DFT results

Formula & Symmetry & System & Functional & Calculated width of the largest electronic gap close to E$_{F}$ [eV] & Calculated HOMO-LUMO energy gap ΔE$_{HL}$ [eV] \\
\hline
Cd$_{2}$Hg$_{2}$PbSe$_{5}$ & P1, triclinic & neutral point defect V$_{Cd}$ (site 2 of 2), 30-site supercell & PBEsol & 0.703 & 0.000 \\